Simulation summary

## HgCdSeTe (No. 6), under uniaxial strain of -1.6% in the [001] direction
N12 results
remark: without LO-TO splitting
highest zone-center phonon: 169 cm-1

## FeNb₂ (No. 140)
DFT-PBEsol results
remark: without LO-TO splitting
highest zone-center phonon: 298 cm-1

## Li5NBr2 (Immm), +2.25% shear strain between [010] and [100]
hybrid DFT (HSE06) results
remark: without LO-TO splitting
highest zone-center phonon: 657 cm-1

## TaHf₃C₄ (No. 139)
PET-OMat-S (machine-learned potential) results
remark: without LO-TO splitting
highest zone-center phonon: 647 cm-1

## Bi₂Ni (No. 12), at p = 1.5 GPa
hybrid DFT (HSE06) results
remark: without LO-TO splitting
highest zone-center phonon: 211 cm-1

## BiTaBaO₆ (No. 149)
DFT-PBEsol results
remark: without LO-TO splitting
highest zone-center phonon: 693 cm-1

## Mo₂WTaN₄ (No. 25)
DFT-PBEsol results
remark: without LO-TO splitting
highest zone-center phonon: 594 cm-1

## In₆P₃AsSb₂ (No. 156), under uniaxial strain of -1% in the [11̄00] direction
SG4 results
remark: without LO-TO splitting
highest zone-center phonon: 314 cm-1

## Hg₄MgSTe₄ (No. 44), under uniaxial strain of -1% in the [001] direction
N12 results
remark: without LO-TO splitting
highest zone-center phonon: 291 cm-1

## Sn₂InTi₆ (No. 189)
DFT-PBEsol results
remark: without LO-TO splitting
highest zone-center phonon: 297 cm-1

## Pt₂SrBaGe₆ (No. 38)
hybrid DFT (HSE06) results
remark: without LO-TO splitting
highest zone-center phonon: 238 cm-1

## ZnAg₂SiTe₄ (No. 121)
MACE-MPA-0 (machine-learned potential) results
remark: without LO-TO splitting
highest zone-center phonon: 299 cm-1

## MnFe₃B₂ (No. 42)
SevenNet-l3i5 (machine-learned potential) results
remark: without LO-TO splitting
highest zone-center phonon: 526 cm-1

## VPb₂O₄ (No. 139), using the Ba₂VO₄ cell parameters
DFT (r2SCAN) results
remark: without LO-TO splitting
highest zone-center phonon: 573 cm-1

## ZnSrCs₂I₂Br₄ (No. 139)
DFT-PBEsol results
remark: without LO-TO splitting
highest zone-center phonon: 165 cm-1

## TiZr₂Se₃Te₃ (No. 156)
r2SCAN+rVV10 results
remark: without LO-TO splitting
highest zone-center phonon: 265 cm-1

## half-Heusler SnCoTa
hybrid DFT (HSE06) results
remark: without LO-TO splitting
highest zone-center phonon: 267 cm-1

## aluminium niobate (No. 13), (100) in-plane biaxial strain of +2%
DFT-PBEsol results
remark: without LO-TO splitting
highest zone-center phonon: 818 cm-1

## MoPt2-type Pt₂W
SevenNet-0 (machine-learned potential) results
remark: without LO-TO splitting
highest zone-center phonon: 138 cm-1

## CaMn3O6 (R3)
hybrid DFT (HSE06) results
remark: without LO-TO splitting
highest zone-center phonon: 700 cm-1

## Ag₂SrSe₂ (No. 164)
SevenNet-0 (machine-learned potential) results
remark: without LO-TO splitting
highest zone-center phonon: 150 cm-1

## Cd₄MgSe₅ (No. 160)
hybrid DFT (HSE06) results
remark: without LO-TO splitting
highest zone-center phonon: 300 cm-1

## RhSrKF₆ (No. 149), (112̄0) in-plane biaxial strain of +1.5%
DFT (r2SCAN) results
remark: without LO-TO splitting
highest zone-center phonon: 524 cm-1

## magnesium boron nitride (No. 123), under uniaxial strain of -1.2% in the [110] direction
DFT (r2SCAN) results
remark: without LO-TO splitting
highest zone-center phonon: 1779 cm-1

## In6AlAs6Sb (R3m), at 1 GPa
PET-MAD-S 1.6 (machine-learned potential) results
remark: without LO-TO splitting
highest zone-center phonon: 372 cm-1

## ZrHfSe₃Te (No. 156), under uniaxial strain of -0.75% in the [11̄00] direction
rVV10 results
remark: without LO-TO splitting
highest zone-center phonon: 238 cm-1

## IrRuZrSi₂ (No. 119)
SevenNet-0 (machine-learned potential) results
remark: without LO-TO splitting
highest zone-center phonon: 482 cm-1

## PbSnSi₆ (No. 111)
PET-OMAD-S (machine-learned potential) results
remark: without LO-TO splitting
highest zone-center phonon: 446 cm-1

## Ga₃In₄Sb₃As₄ (No. 160)
DFT-PBEsol results
remark: without LO-TO splitting
highest zone-center phonon: 249 cm-1

## Zr₂SSe₂Te (No. 156), using the Ge₂SSe₂Te cell parameters
rVV10 results
remark: without LO-TO splitting
highest zone-center phonon: 333 cm-1

## Zn₃AuCa₂ (No. 166)
hybrid DFT (HSE06) results
remark: without LO-TO splitting
highest zone-center phonon: 201 cm-1

## FeCrTa₂ (No. 225)
hybrid DFT (HSE06) results
remark: without LO-TO splitting
highest zone-center phonon: 317 cm-1